Relaxed structures from a DFT study of these cases:
- a 2-atom Ru cluster on bare monoclinic WO3(001)
- a single Ru adatom on bare monoclinic WO3(001)
- a 3-atom Ru cluster on bare monoclinic WO3(001)
- a 4-atom Ru cluster on bare monoclinic WO3(001)
- a 5-atom Ru cluster on bare monoclinic WO3(001)
- a 6-atom Ru cluster on bare monoclinic WO3(001)

They can include metastable forms and reference structures, such as a clean host or a free molecule. Learned potentials proposed many of the starting structures, and made any amorphous part.

A slab (O96Ru5W32, net moment 1.7 μB), relaxed in rev-vdW-DF2 with the first 64 atoms held:
133
Lattice="10.4162 0 0 -0.0416 10.4161 0 0 0 34.3" pbc="T T F"
O 4.424 1.112 2
O 9.318 1.441 2.007
O 9.612 6.32 2
O 4.089 6.649 2.007
W 4.149 1.048 3.661
W 9.276 1.123 3.662
O 8.126 4.812 3.746
O 2.88 4.854 3.699
W 4.048 6.331 3.662
W 9.336 6.256 3.661
O 2.897 10.02 3.746
O 8.067 10.062 3.699
O 2.665 2.281 3.782
O 5.56 5.126 3.781
O 7.852 7.489 3.782
O 0.332 10.335 3.781
O 7.857 2.3 4.171
O 0.109 2.528 4.24
O 5.28 2.56 4.194
O 0.368 5.108 4.168
O 2.628 7.508 4.171
O 5.297 7.736 4.24
O 0.051 7.768 4.194
O 5.555 10.316 4.168
W 1.564 3.659 4.407
W 6.673 3.763 4.408
W 6.751 8.867 4.407
W 1.444 8.971 4.408
O 9.296 0.739 5.964
O 3.805 1.02 5.976
O 4.067 5.947 5.964
O 8.992 6.228 5.976
O 1.916 3.687 6.095
O 6.723 4.072 6.104
O 7.103 8.895 6.095
O 1.494 9.28 6.104
W 4.214 0.994 7.665
W 9.344 1.102 7.664
O 0.459 2.131 7.727
O 5.624 2.179 7.666
O 8.207 2.538 7.728
O 0.05 4.708 7.725
W 9.402 6.202 7.665
W 4.115 6.31 7.664
O 5.646 7.339 7.727
O 0.395 7.387 7.666
O 2.978 7.746 7.728
O 5.237 9.916 7.725
O 3.039 2.491 8.233
O 5.211 4.751 8.222
O 2.626 5.152 8.223
O 8.226 7.699 8.233
O -0.018 9.959 8.222
O 7.813 10.36 8.223
W 1.601 3.622 8.293
W 6.707 3.694 8.293
O 7.883 5.107 8.284
W 6.788 8.83 8.293
W 1.478 8.902 8.293
O 2.654 10.315 8.284
O 4.554 1.029 9.857
O 9.432 1.367 9.868
O 9.741 6.237 9.857
O 4.203 6.575 9.868
O 6.727 3.273 10.008
O 1.248 3.581 10.024
O 1.491 8.482 10.008
O 6.429 8.786 10.024
W 4.22 0.963 11.566
W 9.447 1.014 11.596
O 3.119 4.683 11.616
W 4.218 6.218 11.569
W 9.416 6.178 11.569
O 3.104 9.841 11.642
O 8.275 9.913 11.632
O 2.708 2.075 11.718
O 8.333 4.657 11.676
O 5.736 5.114 11.661
O 7.9 7.29 11.719
O 0.512 10.309 11.726
O 7.928 2.096 12.132
O 5.27 2.488 12.145
O 0.53 5.125 12.096
O 2.677 7.25 12.075
O 5.7 10.325 12.113
O 0.135 2.484 12.204
W 1.638 3.613 12.189
W 6.788 3.588 12.184
O 0.04 7.708 12.152
O 5.291 7.687 12.177
W 1.582 8.774 12.188
W 6.807 8.809 12.184
O 9.438 0.611 13.742
O 3.859 0.777 13.762
O 4.198 5.867 13.81
O 9.138 6.005 13.806
O 1.995 3.686 13.95
O 6.752 3.961 13.926
O 7.075 8.773 13.955
O 1.726 8.966 13.96
O 8.472 2.65 15.172
W 4.24 0.838 15.44
W 9.623 1.065 15.444
O 0.86 1.91 15.371
O 5.832 1.915 15.447
W 4.308 6.085 15.518
W 9.451 6.102 15.495
O 0.571 7.126 15.69
O 5.771 7.193 15.799
O 0.154 4.532 15.909
O 0.128 9.81 15.881
O 5.343 9.822 15.86
O 3.197 7.564 15.956
O 8.432 7.579 15.984
O 7.974 10.412 15.988
O 3.369 2.374 16.101
W 6.782 3.404 16.067
W 1.821 3.474 16.097
O 5.366 4.632 16.12
W 1.686 8.664 16.143
W 6.874 8.724 16.102
O 2.837 5.024 16.194
O 2.794 10.215 16.165
O 8.086 4.957 16.304
Ru 9.177 3.217 16.99
O 6.477 2.985 17.824
O 1.463 3.194 17.831
O 6.794 8.549 17.938
O 1.353 8.62 17.906
Ru 7.997 10.198 17.942
Ru 10.316 10.243 17.868
Ru 10.392 1.938 18.641
Ru 7.982 1.939 18.709

A slab (O96Ru5W32, net moment 2.4 μB), relaxed in PBEsol with the first 64 atoms held:
133
Lattice="10.4162 0 0 -0.0416 10.4161 0 0 0 34.3" pbc="T T F"
O 4.424 1.112 2
O 9.318 1.441 2.007
O 9.612 6.32 2
O 4.089 6.649 2.007
W 4.149 1.048 3.661
W 9.276 1.123 3.662
O 8.126 4.812 3.746
O 2.88 4.854 3.699
W 4.048 6.331 3.662
W 9.336 6.256 3.661
O 2.897 10.02 3.746
O 8.067 10.062 3.699
O 2.665 2.281 3.782
O 5.56 5.126 3.781
O 7.852 7.489 3.782
O 0.332 10.335 3.781
O 7.857 2.3 4.171
O 0.109 2.528 4.24
O 5.28 2.56 4.194
O 0.368 5.108 4.168
O 2.628 7.508 4.171
O 5.297 7.736 4.24
O 0.051 7.768 4.194
O 5.555 10.316 4.168
W 1.564 3.659 4.407
W 6.673 3.763 4.408
W 6.751 8.867 4.407
W 1.444 8.971 4.408
O 9.296 0.739 5.964
O 3.805 1.02 5.976
O 4.067 5.947 5.964
O 8.992 6.228 5.976
O 1.916 3.687 6.095
O 6.723 4.072 6.104
O 7.103 8.895 6.095
O 1.494 9.28 6.104
W 4.214 0.994 7.665
W 9.344 1.102 7.664
O 0.459 2.131 7.727
O 5.624 2.179 7.666
O 8.207 2.538 7.728
O 0.05 4.708 7.725
W 9.402 6.202 7.665
W 4.115 6.31 7.664
O 5.646 7.339 7.727
O 0.395 7.387 7.666
O 2.978 7.746 7.728
O 5.237 9.916 7.725
O 3.039 2.491 8.233
O 5.211 4.751 8.222
O 2.626 5.152 8.223
O 8.226 7.699 8.233
O -0.018 9.959 8.222
O 7.813 10.36 8.223
W 1.601 3.622 8.293
W 6.707 3.694 8.293
O 7.883 5.107 8.284
W 6.788 8.83 8.293
W 1.478 8.902 8.293
O 2.654 10.315 8.284
O 4.554 1.029 9.857
O 9.432 1.367 9.868
O 9.741 6.237 9.857
O 4.203 6.575 9.868
O 6.749 3.322 10.015
O 1.253 3.599 10.015
O 1.515 8.516 10.007
O 6.454 8.8 10.026
W 4.236 1.014 11.575
W 9.444 1.02 11.57
O 3.068 4.745 11.646
W 4.203 6.227 11.569
W 9.436 6.221 11.564
O 2.748 2.155 11.689
O 8.312 4.715 11.712
O 5.706 5.095 11.726
O 7.921 7.334 11.699
O 3.072 9.924 11.718
O 8.257 9.949 11.662
O 0.481 10.305 11.701
O 7.962 2.123 12.092
O 0.144 2.465 12.141
O 5.337 2.494 12.102
O 0.482 5.119 12.082
O 2.723 7.327 12.073
O 0.071 7.711 12.068
O 5.672 10.304 12.11
W 1.61 3.619 12.181
W 6.832 3.615 12.17
O 5.324 7.673 12.15
W 1.588 8.813 12.173
W 6.8 8.812 12.16
O 9.496 0.682 13.75
O 3.9 1.004 13.72
O 4.187 5.893 13.766
O 9.169 6.186 13.838
O 1.837 3.661 13.937
O 6.904 3.87 13.95
O 7.108 8.753 13.935
O 1.558 8.961 13.941
W 4.338 0.96 15.4
W 9.498 0.922 15.45
O 5.773 2.091 15.494
W 4.241 6.12 15.467
W 9.394 6.173 15.54
O 5.357 9.891 15.479
O 8.394 2.419 15.75
O 0.541 2.087 15.779
O 5.683 7.271 15.779
O 3.101 7.614 15.788
O 3.193 2.477 15.927
O 0.156 4.736 15.897
O 0.443 7.293 15.92
O 2.739 10.287 15.892
W 6.899 3.572 16.038
O 5.37 4.713 16.017
W 6.855 8.766 16.015
O 7.992 10.284 15.983
O 2.803 5.089 16.124
W 1.612 8.73 16.143
O 0.13 9.941 16.08
W 1.62 3.6 16.163
O 8.037 5.039 16.208
O 8.307 7.602 16.158
O 6.703 3.149 17.778
O 6.444 9.006 17.758
O 1.743 8.758 17.942
Ru 3.159 10.302 17.903
Ru 3.296 2.255 17.979
O 1.561 3.448 17.957
Ru 5.256 10.257 18.728
Ru 5.4 2.066 18.807
Ru 3.521 0.994 20.087

A slab (O96Ru5W32, net moment 2.4 μB), relaxed in rev-vdW-DF2 with the first 64 atoms held:
133
Lattice="10.4162 0 0 -0.0416 10.4161 0 0 0 34.3" pbc="T T F"
O 4.424 1.112 2
O 9.318 1.441 2.007
O 9.612 6.32 2
O 4.089 6.649 2.007
W 4.149 1.048 3.661
W 9.276 1.123 3.662
O 8.126 4.812 3.746
O 2.88 4.854 3.699
W 4.048 6.331 3.662
W 9.336 6.256 3.661
O 2.897 10.02 3.746
O 8.067 10.062 3.699
O 2.665 2.281 3.782
O 5.56 5.126 3.781
O 7.852 7.489 3.782
O 0.332 10.335 3.781
O 7.857 2.3 4.171
O 0.109 2.528 4.24
O 5.28 2.56 4.194
O 0.368 5.108 4.168
O 2.628 7.508 4.171
O 5.297 7.736 4.24
O 0.051 7.768 4.194
O 5.555 10.316 4.168
W 1.564 3.659 4.407
W 6.673 3.763 4.408
W 6.751 8.867 4.407
W 1.444 8.971 4.408
O 9.296 0.739 5.964
O 3.805 1.02 5.976
O 4.067 5.947 5.964
O 8.992 6.228 5.976
O 1.916 3.687 6.095
O 6.723 4.072 6.104
O 7.103 8.895 6.095
O 1.494 9.28 6.104
W 4.214 0.994 7.665
W 9.344 1.102 7.664
O 0.459 2.131 7.727
O 5.624 2.179 7.666
O 8.207 2.538 7.728
O 0.05 4.708 7.725
W 9.402 6.202 7.665
W 4.115 6.31 7.664
O 5.646 7.339 7.727
O 0.395 7.387 7.666
O 2.978 7.746 7.728
O 5.237 9.916 7.725
O 3.039 2.491 8.233
O 5.211 4.751 8.222
O 2.626 5.152 8.223
O 8.226 7.699 8.233
O -0.018 9.959 8.222
O 7.813 10.36 8.223
W 1.601 3.622 8.293
W 6.707 3.694 8.293
O 7.883 5.107 8.284
W 6.788 8.83 8.293
W 1.478 8.902 8.293
O 2.654 10.315 8.284
O 4.554 1.029 9.857
O 9.432 1.367 9.868
O 9.741 6.237 9.857
O 4.203 6.575 9.868
O 6.75 3.288 10.015
O 1.222 3.599 10.017
O 1.518 8.484 10.008
O 6.422 8.802 10.027
W 4.217 1.014 11.576
W 9.457 0.988 11.57
O 3.094 4.697 11.622
W 4.218 6.194 11.569
W 9.415 6.219 11.567
O 8.28 9.904 11.636
O 2.704 2.11 11.663
O 8.35 4.662 11.705
O 5.746 5.108 11.703
O 7.88 7.292 11.681
O 3.112 9.872 11.712
O 0.522 10.317 11.679
O 7.933 2.066 12.13
O 5.296 2.516 12.128
O 0.507 5.143 12.124
O 2.696 7.269 12.112
O 0.038 7.73 12.097
O 5.697 10.332 12.147
O 0.109 2.476 12.183
W 1.594 3.617 12.197
W 6.844 3.584 12.191
O 5.291 7.684 12.19
W 1.602 8.784 12.189
W 6.783 8.813 12.182
O 3.844 0.992 13.746
O 9.512 0.592 13.765
O 4.21 5.804 13.781
O 9.104 6.17 13.847
O 1.892 3.626 13.947
O 7.137 8.746 13.948
O 6.897 3.88 13.965
O 1.574 8.987 13.957
W 4.318 0.938 15.42
W 9.509 0.879 15.465
O 5.794 2.037 15.509
W 4.255 6.078 15.483
W 9.38 6.149 15.546
O 5.319 9.84 15.511
O 8.432 2.419 15.723
O 0.586 2.022 15.781
O 5.726 7.213 15.775
O 3.143 7.614 15.765
O 0.13 4.673 15.865
O 0.48 7.232 15.888
O 3.238 2.478 16.027
O 2.718 10.296 15.986
O 7.963 10.294 16.028
W 6.91 3.53 16.082
O 5.35 4.65 16.084
W 6.852 8.746 16.059
O 0.106 9.877 16.134
W 1.613 3.576 16.195
O 2.779 5.093 16.156
O 8.343 7.609 16.191
W 1.622 8.686 16.169
O 8.018 5.034 16.253
O 6.762 3.088 17.82
O 6.444 8.943 17.807
O 1.532 3.439 17.982
O 1.768 8.665 17.961
Ru 3.17 10.288 18.012
Ru 3.338 2.25 18.106
Ru 5.279 10.212 18.836
Ru 5.456 2.031 18.922
Ru 3.528 0.97 20.209

A slab (O96Ru6W32, net moment 2.1 μB), relaxed in r2SCAN+rVV10 with the first 64 atoms held:
134
Lattice="10.4162 0 0 -0.0416 10.4161 0 0 0 34.3" pbc="T T F"
O 4.424 1.112 2
O 9.318 1.441 2.007
O 9.612 6.32 2
O 4.089 6.649 2.007
W 4.149 1.048 3.661
W 9.276 1.123 3.662
O 8.126 4.812 3.746
O 2.88 4.854 3.699
W 4.048 6.331 3.662
W 9.336 6.256 3.661
O 2.897 10.02 3.746
O 8.067 10.062 3.699
O 2.665 2.281 3.782
O 5.56 5.126 3.781
O 7.852 7.489 3.782
O 0.332 10.335 3.781
O 7.857 2.3 4.171
O 0.109 2.528 4.24
O 5.28 2.56 4.194
O 0.368 5.108 4.168
O 2.628 7.508 4.171
O 5.297 7.736 4.24
O 0.051 7.768 4.194
O 5.555 10.316 4.168
W 1.564 3.659 4.407
W 6.673 3.763 4.408
W 6.751 8.867 4.407
W 1.444 8.971 4.408
O 9.296 0.739 5.964
O 3.805 1.02 5.976
O 4.067 5.947 5.964
O 8.992 6.228 5.976
O 1.916 3.687 6.095
O 6.723 4.072 6.104
O 7.103 8.895 6.095
O 1.494 9.28 6.104
W 4.214 0.994 7.665
W 9.344 1.102 7.664
O 0.459 2.131 7.727
O 5.624 2.179 7.666
O 8.207 2.538 7.728
O 0.05 4.708 7.725
W 9.402 6.202 7.665
W 4.115 6.31 7.664
O 5.646 7.339 7.727
O 0.395 7.387 7.666
O 2.978 7.746 7.728
O 5.237 9.916 7.725
O 3.039 2.491 8.233
O 5.211 4.751 8.222
O 2.626 5.152 8.223
O 8.226 7.699 8.233
O -0.018 9.959 8.222
O 7.813 10.36 8.223
W 1.601 3.622 8.293
W 6.707 3.694 8.293
O 7.883 5.107 8.284
W 6.788 8.83 8.293
W 1.478 8.902 8.293
O 2.654 10.315 8.284
O 4.554 1.029 9.857
O 9.432 1.367 9.868
O 9.741 6.237 9.857
O 4.203 6.575 9.868
O 6.741 3.268 9.986
O 1.215 3.595 9.994
O 1.509 8.476 9.986
O 6.409 8.799 9.998
W 4.199 1.012 11.556
W 9.448 0.979 11.558
O 2.729 2.146 11.626
O 3.032 4.737 11.597
O 8.298 4.691 11.648
O 5.702 5.056 11.644
W 4.221 6.182 11.556
W 9.393 6.215 11.555
O 7.922 7.343 11.65
O 3.06 9.9 11.641
O 8.218 9.944 11.596
O 0.466 10.263 11.658
O 7.96 2.108 12.115
O 5.316 2.474 12.132
O 0.453 5.084 12.138
O 2.735 7.316 12.119
O 0.088 7.678 12.129
O 5.635 10.289 12.146
O 0.145 2.428 12.166
W 1.586 3.613 12.185
W 6.833 3.575 12.176
O 5.336 7.635 12.167
W 1.604 8.78 12.176
W 6.772 8.822 12.178
O 9.448 0.568 13.725
O 3.746 0.959 13.716
O 4.24 5.753 13.709
O 8.996 6.142 13.779
O 1.924 3.576 13.926
O 6.88 3.9 13.928
O 7.137 8.772 13.921
O 1.631 9.082 13.934
W 9.472 0.873 15.411
W 4.242 0.953 15.36
O 5.675 2.112 15.414
W 4.242 6.071 15.392
W 9.301 6.147 15.46
O 5.346 9.928 15.516
O 3.067 7.538 15.63
O 0.499 2.079 15.666
O 8.333 2.356 15.685
O 0.387 7.285 15.684
O 5.664 7.275 15.653
O 0.113 4.729 15.797
W 6.853 3.514 16.027
O 2.783 5.037 16.011
W 1.579 8.657 16.021
W 6.807 8.756 16.029
O 7.989 10.239 16.031
O 3.163 2.373 16.123
W 1.557 3.599 16.078
O 5.349 4.705 16.067
O 8.26 7.564 16.141
O 0.142 9.928 16.066
O 2.824 10.221 16.123
O 8.001 4.984 16.175
O 6.735 3.091 17.765
O 1.526 3.482 17.843
O 1.765 8.559 17.789
O 6.439 8.863 17.782
Ru 3.237 2.197 18.218
Ru 3.034 10.206 18.192
Ru 5.401 2.025 18.789
Ru 5.195 10.075 18.758
Ru 2.631 0.998 20.168
Ru 4.821 0.841 20.726

A slab (O96Ru6W32, net moment 1.3 μB), relaxed in r2SCAN+rVV10 with the first 64 atoms held:
134
Lattice="10.4162 0 0 -0.0416 10.4161 0 0 0 34.3" pbc="T T F"
O 4.424 1.112 2
O 9.318 1.441 2.007
O 9.612 6.32 2
O 4.089 6.649 2.007
W 4.149 1.048 3.661
W 9.276 1.123 3.662
O 8.126 4.812 3.746
O 2.88 4.854 3.699
W 4.048 6.331 3.662
W 9.336 6.256 3.661
O 2.897 10.02 3.746
O 8.067 10.062 3.699
O 2.665 2.281 3.782
O 5.56 5.126 3.781
O 7.852 7.489 3.782
O 0.332 10.335 3.781
O 7.857 2.3 4.171
O 0.109 2.528 4.24
O 5.28 2.56 4.194
O 0.368 5.108 4.168
O 2.628 7.508 4.171
O 5.297 7.736 4.24
O 0.051 7.768 4.194
O 5.555 10.316 4.168
W 1.564 3.659 4.407
W 6.673 3.763 4.408
W 6.751 8.867 4.407
W 1.444 8.971 4.408
O 9.296 0.739 5.964
O 3.805 1.02 5.976
O 4.067 5.947 5.964
O 8.992 6.228 5.976
O 1.916 3.687 6.095
O 6.723 4.072 6.104
O 7.103 8.895 6.095
O 1.494 9.28 6.104
W 4.214 0.994 7.665
W 9.344 1.102 7.664
O 0.459 2.131 7.727
O 5.624 2.179 7.666
O 8.207 2.538 7.728
O 0.05 4.708 7.725
W 9.402 6.202 7.665
W 4.115 6.31 7.664
O 5.646 7.339 7.727
O 0.395 7.387 7.666
O 2.978 7.746 7.728
O 5.237 9.916 7.725
O 3.039 2.491 8.233
O 5.211 4.751 8.222
O 2.626 5.152 8.223
O 8.226 7.699 8.233
O -0.018 9.959 8.222
O 7.813 10.36 8.223
W 1.601 3.622 8.293
W 6.707 3.694 8.293
O 7.883 5.107 8.284
W 6.788 8.83 8.293
W 1.478 8.902 8.293
O 2.654 10.315 8.284
O 4.554 1.029 9.857
O 9.432 1.367 9.868
O 9.741 6.237 9.857
O 4.203 6.575 9.868
O 6.788 3.243 9.989
O 1.233 3.615 10.006
O 1.529 8.466 9.995
O 6.451 8.83 10.013
W 4.163 1.061 11.544
O 5.364 4.728 11.518
W 9.359 6.275 11.549
W 9.453 1.006 11.557
O 3.053 2.534 11.642
O 7.925 5.083 11.613
W 4.231 6.189 11.556
O 0.085 9.941 11.592
O 2.692 10.272 11.581
O 2.675 5.115 11.699
O 8.237 7.738 11.689
O 7.886 10.336 11.804
O 0.493 2.128 12.013
O 8.3 2.495 12.112
W 6.827 3.596 12.139
O 0.064 4.787 12.14
O 5.656 7.359 12.051
O 5.272 10.004 12.15
O 5.624 2.176 12.176
W 1.538 3.668 12.165
O 0.391 7.365 12.179
O 3.038 7.692 12.163
W 1.579 8.809 12.152
W 6.733 8.874 12.222
O 4.372 5.751 13.567
O 3.697 1.037 13.697
O 9.644 0.819 13.792
O 8.901 6.25 13.847
O 1.739 3.572 13.93
O 6.848 3.954 13.898
O 1.418 9.257 13.876
O 6.97 8.792 13.983
W 3.968 6.325 15.167
O 2.964 7.823 15.159
W 4.07 1.05 15.365
W 9.445 0.997 15.484
O 5.631 2.118 15.511
W 9.295 6.251 15.515
O 8.29 2.496 15.697
O 2.612 5.246 15.69
O 5.547 7.349 15.68
O 0.314 7.423 15.668
O 5.212 10.004 15.652
O 0.044 4.816 15.768
O 5.297 4.777 15.831
O 7.946 10.346 15.814
O 3.102 2.537 16.008
W 6.739 3.541 15.956
W 1.534 8.876 15.991
O 0.428 2.191 16.061
W 1.568 3.662 16.105
O 2.695 10.371 16.06
W 6.685 8.948 16.154
O 0.069 10.029 16.222
O 8.177 7.656 16.317
O 7.96 5.126 16.374
Ru 5.131 6.19 17.383
O 1.995 8.355 17.639
O 6.528 3.339 17.754
O 1.777 3.978 17.841
O 6.766 9.694 17.862
Ru 7.427 6.287 18.11
Ru 3.489 7.358 18.609
Ru 5.885 8.172 18.552
Ru 3.351 5.057 18.733
Ru 5.916 4.663 18.997

A slab (O96Ru6W32), relaxed in r2SCAN+rVV10 with the first 64 atoms held:
134
Lattice="10.4162 0 0 -0.0416 10.4161 0 0 0 34.3" pbc="T T F"
O 4.424 1.112 2
O 9.318 1.441 2.007
O 9.612 6.32 2
O 4.089 6.649 2.007
W 4.149 1.048 3.661
W 9.276 1.123 3.662
O 8.126 4.812 3.746
O 2.88 4.854 3.699
W 4.048 6.331 3.662
W 9.336 6.256 3.661
O 2.897 10.02 3.746
O 8.067 10.062 3.699
O 2.665 2.281 3.782
O 5.56 5.126 3.781
O 7.852 7.489 3.782
O 0.332 10.335 3.781
O 7.857 2.3 4.171
O 0.109 2.528 4.24
O 5.28 2.56 4.194
O 0.368 5.108 4.168
O 2.628 7.508 4.171
O 5.297 7.736 4.24
O 0.051 7.768 4.194
O 5.555 10.316 4.168
W 1.564 3.659 4.407
W 6.673 3.763 4.408
W 6.751 8.867 4.407
W 1.444 8.971 4.408
O 9.296 0.739 5.964
O 3.805 1.02 5.976
O 4.067 5.947 5.964
O 8.992 6.228 5.976
O 1.916 3.687 6.095
O 6.723 4.072 6.104
O 7.103 8.895 6.095
O 1.494 9.28 6.104
W 4.214 0.994 7.665
W 9.344 1.102 7.664
O 0.459 2.131 7.727
O 5.624 2.179 7.666
O 8.207 2.538 7.728
O 0.05 4.708 7.725
W 9.402 6.202 7.665
W 4.115 6.31 7.664
O 5.646 7.339 7.727
O 0.395 7.387 7.666
O 2.978 7.746 7.728
O 5.237 9.916 7.725
O 3.039 2.491 8.233
O 5.211 4.751 8.222
O 2.626 5.152 8.223
O 8.226 7.699 8.233
O -0.018 9.959 8.222
O 7.813 10.36 8.223
W 1.601 3.622 8.293
W 6.707 3.694 8.293
O 7.883 5.107 8.284
W 6.788 8.83 8.293
W 1.478 8.902 8.293
O 2.654 10.315 8.284
O 4.554 1.029 9.857
O 9.432 1.367 9.868
O 9.741 6.237 9.857
O 4.203 6.575 9.868
O 6.753 3.279 9.999
O 1.221 3.6 10.005
O 1.523 8.48 9.996
O 6.416 8.805 10.011
W 9.391 6.235 11.549
W 4.199 1.031 11.556
W 9.467 0.968 11.551
O 2.723 2.139 11.633
O 3.058 4.728 11.604
W 4.233 6.175 11.551
O 7.904 7.331 11.644
O 8.244 9.933 11.611
O 0.492 10.282 11.637
O 8.317 4.691 11.672
O 5.719 5.076 11.653
O 3.083 9.901 11.679
O 7.96 2.093 12.115
O 5.318 2.491 12.101
O 0.467 5.111 12.114
O 2.728 7.298 12.108
O 0.073 7.7 12.086
O 5.66 10.31 12.13
O 0.136 2.444 12.159
W 1.572 3.63 12.166
W 6.854 3.567 12.156
O 5.319 7.654 12.16
W 1.618 8.77 12.151
W 6.76 8.831 12.158
O 9.49 0.575 13.717
O 3.844 0.99 13.722
O 4.231 5.791 13.737
O 9.065 6.172 13.779
O 1.895 3.619 13.905
O 6.88 3.885 13.911
O 7.117 8.76 13.907
O 1.59 9.03 13.909
W 4.285 0.945 15.388
W 9.486 0.879 15.402
W 4.245 6.077 15.426
O 5.753 2.059 15.491
W 9.355 6.156 15.462
O 5.327 9.88 15.514
O 8.395 2.402 15.636
O 0.545 2.045 15.699
O 5.685 7.246 15.735
O 3.108 7.591 15.657
O 0.138 4.702 15.771
O 0.443 7.261 15.777
O 3.211 2.464 15.997
W 6.897 3.534 16.022
O 5.364 4.678 16.036
W 1.602 8.685 16.047
W 6.836 8.751 16.026
O 0.111 9.903 16.049
O 2.743 10.285 15.972
O 7.97 10.28 15.986
W 1.587 3.58 16.096
O 2.787 5.075 16.076
O 8.305 7.592 16.107
O 8.028 5.015 16.16
O 6.819 3.129 17.751
O 1.768 8.659 17.81
O 6.498 8.911 17.768
O 1.502 3.453 17.865
Ru 3.25 2.191 18.106
Ru 3.084 10.357 18.071
Ru 5.517 2.041 18.844
Ru 5.323 10.186 18.81
Ru 3.888 2.122 20.445
Ru 3.722 10.262 20.419

A slab (O96Ru6W32, net moment 2.6 μB), relaxed in r2SCAN+rVV10 with the first 64 atoms held:
134
Lattice="10.4162 0 0 -0.0416 10.4161 0 0 0 34.3" pbc="T T F"
O 4.424 1.112 2
O 9.318 1.441 2.007
O 9.612 6.32 2
O 4.089 6.649 2.007
W 4.149 1.048 3.661
W 9.276 1.123 3.662
O 8.126 4.812 3.746
O 2.88 4.854 3.699
W 4.048 6.331 3.662
W 9.336 6.256 3.661
O 2.897 10.02 3.746
O 8.067 10.062 3.699
O 2.665 2.281 3.782
O 5.56 5.126 3.781
O 7.852 7.489 3.782
O 0.332 10.335 3.781
O 7.857 2.3 4.171
O 0.109 2.528 4.24
O 5.28 2.56 4.194
O 0.368 5.108 4.168
O 2.628 7.508 4.171
O 5.297 7.736 4.24
O 0.051 7.768 4.194
O 5.555 10.316 4.168
W 1.564 3.659 4.407
W 6.673 3.763 4.408
W 6.751 8.867 4.407
W 1.444 8.971 4.408
O 9.296 0.739 5.964
O 3.805 1.02 5.976
O 4.067 5.947 5.964
O 8.992 6.228 5.976
O 1.916 3.687 6.095
O 6.723 4.072 6.104
O 7.103 8.895 6.095
O 1.494 9.28 6.104
W 4.214 0.994 7.665
W 9.344 1.102 7.664
O 0.459 2.131 7.727
O 5.624 2.179 7.666
O 8.207 2.538 7.728
O 0.05 4.708 7.725
W 9.402 6.202 7.665
W 4.115 6.31 7.664
O 5.646 7.339 7.727
O 0.395 7.387 7.666
O 2.978 7.746 7.728
O 5.237 9.916 7.725
O 3.039 2.491 8.233
O 5.211 4.751 8.222
O 2.626 5.152 8.223
O 8.226 7.699 8.233
O -0.018 9.959 8.222
O 7.813 10.36 8.223
W 1.601 3.622 8.293
W 6.707 3.694 8.293
O 7.883 5.107 8.284
W 6.788 8.83 8.293
W 1.478 8.902 8.293
O 2.654 10.315 8.284
O 4.554 1.029 9.857
O 9.432 1.367 9.868
O 9.741 6.237 9.857
O 4.203 6.575 9.868
O 6.749 3.269 10
O 1.214 3.605 10.008
O 1.518 8.478 10.002
O 6.409 8.808 10.013
W 4.19 1.022 11.549
W 9.46 0.969 11.55
W 4.232 6.173 11.548
W 9.384 6.223 11.547
O 2.717 2.141 11.605
O 3.047 4.731 11.595
O 5.718 5.065 11.628
O 7.91 7.337 11.632
O 8.231 9.938 11.597
O 0.483 10.273 11.642
O 8.313 4.688 11.657
O 3.073 9.897 11.655
O 7.957 2.094 12.113
O 5.308 2.483 12.119
W 6.84 3.562 12.145
O 0.46 5.102 12.136
O 2.732 7.301 12.117
O 0.079 7.69 12.112
W 1.61 8.767 12.144
W 6.758 8.831 12.146
O 5.641 10.306 12.144
O 0.135 2.437 12.161
W 1.573 3.623 12.154
O 5.324 7.644 12.16
O 9.466 0.556 13.711
O 3.741 0.987 13.705
O 4.259 5.743 13.7
O 9.003 6.169 13.767
O 1.922 3.575 13.898
O 6.877 3.894 13.901
O 7.127 8.764 13.895
O 1.618 9.068 13.912
W 4.247 0.951 15.346
W 9.476 0.867 15.395
O 5.702 2.083 15.429
W 4.243 6.063 15.383
W 9.306 6.149 15.447
O 5.338 9.909 15.457
O 8.36 2.378 15.624
O 3.077 7.555 15.564
O 0.514 2.054 15.68
O 0.111 4.703 15.718
O 0.403 7.253 15.744
O 5.656 7.261 15.691
W 6.869 3.513 15.998
O 5.354 4.684 16.039
O 2.779 5.056 16.014
W 1.587 8.65 15.992
W 6.803 8.761 16
O 0.138 9.903 16.033
O 7.98 10.261 16.015
O 3.185 2.4 16.093
W 1.557 3.596 16.051
O 8.265 7.583 16.098
O 2.821 10.238 16.1
O 8.012 4.994 16.171
O 6.769 3.083 17.733
O 1.504 3.499 17.814
O 1.811 8.577 17.757
O 6.444 8.896 17.751
Ru 3.256 2.234 18.182
Ru 3.039 10.244 18.169
Ru 5.196 10.102 18.737
Ru 5.414 2.052 18.769
Ru 2.633 1.039 20.14
Ru 4.818 0.88 20.706
